Computed values

formula & symmetry & theory & remark & result \\
\hline
AgGeInSe$_4$ & I$\bar{4}$ & r2SCAN and r2SCAN+rVV10 & signs depend on the cell's orientation & r$_{41}$^ion -1.13 pm/V; r$_{63}$^ion -0.67 pm/V; r$_{51}$^ion 0.43 pm/V; r$_{13}$^ion 0.08 pm/V \\
Ag$_2$BiLaO$_2$S$_2$ & P4mm & DFT (r2SCAN) & signs depend on the cell's orientation & r$_{51}$^ion -50.5 pm/V; r$_{13}$^ion -1.50 pm/V; r$_{33}$^ion 0.73 pm/V \\